Simulation summary

| compound | case | theory | remark | Nb-F distance in the transition state (breaking bond) [Å] | magnitude of the transition state's imaginary frequency (rigid slab) [cm-1] | net Bader charge on the adsorbate in the transition state [e] | zero-point correction to the forward barrier [eV] |
|---|---|---|---|---|---|---|---|
| the reaction NbF5* → NbF4* + F* on Si-terminated NbSi2(10-12) precovered with 5.2 I per nm² | 1.53 nm² cell | rev-vdW-DF2 | the saddle is mainly another motion than the bond's breaking | 3.86 | 38 | -0.62 | -0.01 |